Task: estimate the r2SCAN result for Si: the Si(001) surface with 2 Cl and 1 Si added, structure b8b3fd.
Answer: E − E_initial -0.40 eV

Q: What does r2SCAN give for Be1 Cs2 O4 Si1 (F-43m)?
A: The self-trapped hole (STH) binding energy is 0.50 eV and the energy of the self-trapped hole level above the valence band maximum is 1.60 eV.

Task: estimate the LDA result for the Pr-Co-Ga compound PrCoGa3 (I4mm).
Answer: formation enthalpy -0.53 eV per atom

Task: estimate the the study of doping limits (r2SCAN+rVV10, against HSE06's band edges) result for ordered ZnTe0.5Se0.5 (R3m).
Answer: Fermi-level limit for hole doping, measured upward from the top of the valence band -0.69 eV and n-type doping limit (E_CBM − EF) -0.17 eV

Task: estimate the r2SCAN result for LaZrTa5W3 (P4/nmm).
Answer: formation enthalpy -0.01 eV per atom

Q: What does r2SCAN give for LiCaH3 (Pnma)?
A: The net magnetization is 0.00 μB per atom.

Task: estimate the the study of doping limits (r2SCAN, against HSE06's band edges) result for Cu2Zn4Si2O9 (Cmc21).
Answer: Fermi-level limit for hole doping, measured upward from the top of the valence band -0.57 eV and n-type doping limit (E_CBM − EF) 1.06 eV

Task: estimate the r2SCAN result for the (0001) face of ScBe3AlC3 (scandium beryllium aluminum carbide) (R3m) (remark: may be polar).
Answer: surface formation energy 1.62 J/m^2

Q: What does PBE give for the titanium Σ7(21-30) grain boundary co-doped with fluorine and yttrium?
A: The interfacial energy of the grain boundary is -0.297 J/m^2, the mean solute segregation energy is -1.05 eV per solute, the segregation energy of the least favorably bound solute is -0.966 eV and the GB expansion δz is 1.13 Å.

Task: estimate the r2SCAN result for samarium aluminate perovskite (112).
Answer: surface formation energy 1.63 J/m^2

Q: What does r2SCAN+rVV10 give for NaYTe2 (R-3m)?
A: The density is 4.87 g/cc, the energy above the convex hull of competing phases is -111 meV/atom and the energy of cohesion is 4.19 eV per atom.

Task: estimate the r2SCAN result for the (0001) face of CsZr2Te3 (cesium zirconium telluride) (P-6m2) (another cut).
Answer: surface formation energy 0.59 J/m^2